Simulation summary

At the r2SCAN shifted to the HSE06 gap level, orthorhombic SrB2H8 in Pbcn shows a n∞ of 1.61, a high-frequency relative permittivity of 2.59, a refractive index at a wavelength of 589 nm of 1.63, a Δn (long-wavelength limit) of 0.023, a birefringence at 589 nm of 0.025 and an Abbe coefficient of 46.
According to r2SCAN+rVV10, NaCs2SbCl6 double perovskite has a mean Bader charge on cesium atoms of 0.89 e, a mean Bader charge on sodium atoms of 0.88 e, a mean Bader charge on antimony atoms of 1.72 e and a mean Bader charge on chlorine atoms of -0.73 e.
At the r2SCAN+rVV10 level, monoclinic PbKPSe4 in P2_1/m shows an energy above the ground-state hull of 0.0 meV atom⁻¹, a crystal binding energy relative to isolated atoms of 3.29 eV/atom, a density of 4.91 g/cc and a formation energy per atom including spin-orbit coupling of -0.627 eV/atom.
At the r2SCAN+U+rVV10 shifted to the HSE06 gap level, orthorhombic Ti2IBr3 in Pmn2_1 shows a n∞ of 2.02, a high-frequency relative permittivity of 4.07, a refractive index at a wavelength of 589 nm of 2.10, a Δn (long-wavelength limit) of 0.104, a birefringence at 589 nm of 0.163 and a lowest photon energy with direct absorption coefficient α_dir ≥ 1 μm⁻¹ of 2.75 eV.